Ba₂AgHg₃Ga₆ (P6̄m2) by DFT-r2SCAN (remark: doubtful) => alloy formation enthalpy from the P6/mmm parent compounds BaAg₂Ga₃ and BaHg₂Ga₃ -4.194 meV/atom
NbNi₅ (F4̄3m), neutral Ni monovacancy (VNi) (6-fold site), supercell of 24 atoms, under niobium-rich conditions by DFT-PBEsol => energy of formation 1.33 eV